At the LDA level, a neutral O vacancy (site 2 of 2) in GaAlO3 [R32] (40-atom cell, from the pure elements) (remark: doubtful: it includes the strain energy of another functional's geometry) shows a defect formation energy of 6.98 eV.

At the PBEsol level, a (100) film of NaGa4 (about 8 Å thick, with Al for the outermost Ga) (remark: doubtful) shows a density of states within about 0.2 eV of the Fermi level of 0.417 states/eV per atom.

At the r2SCAN level, Ga substituting for Sn in alpha-PbO2-type SnO2 [Pbcn] (1 in 8) shows a net spin moment of the cell of 1 μB and a largest spin moment on one atom of 0.428 μB.

At the optB88-vdW level, the (1 1 0) surface plane of B2 PtAl (6.6 Å film) shows a work function of 4.89 eV.

According to r2SCAN, vanadium-site cobalt in MgCu2-type ZrV2 (1 in 16) has a substitution energy of -1.53 eV.

At the LDA level, a nanosheet of NbSe2 [#194] (2 layers) shows a density of states within about 0.2 eV of the Fermi level of 0.867 states/eV per atom.

At the GFN1-xTB (tight binding) level, Si3C [#115] shows a density of states within about 0.4 eV of the Fermi level of 0.119 states/eV per atom.

At the PBE level, a sheet of Sn2SeSO8 (remark: doubtful) shows an electron affinity of 3.79 eV.

At the PBE level, tin-site bismuth (site 2 of 2) in ordered Sn0.2Si0.3Ge0.5 [#8] (1 in 6) (remark: doubtful) shows a substitution energy of 0.83 eV.

At the PET-OMAD-S (machine-learned potential) level, Sc2InAl2N5 [C2/m] shows a shear modulus (Hill average) of 141.0 GPa and a Young's modulus (Hill average) of 343.7 GPa.

According to rVV10, germanium-site antimony in Ca2SnGe2 [#127] (12.5% Sb) has a density of states within about 0.4 eV of the Fermi level of 0.397 states/eV per atom.

According to LDA, the (1 0 0) surface plane of Pt2Mo-type VNi2 (3.8 Å film) has a work function of 4.69 eV.

At the revPBE level, IrRh2Co9 [#189] shows an energy of formation of 0.04 eV per atom.

According to PBEsol, TaSi3C4 [#156] has a lattice constant a of 3.149 Å and a lattice constant c of 10.55 Å.

According to PET-MAD-S 1.6 (machine-learned potential), ordered InP0.5Sb0.5 [#156] has a volume of 30.1 Å³ per atom.

At the MACE-MPA-0+D3(BJ) (machine-learned potential) level, a nanosheet of β-GaS (4 layers) shows a cleavage energy of 0.33 J/m².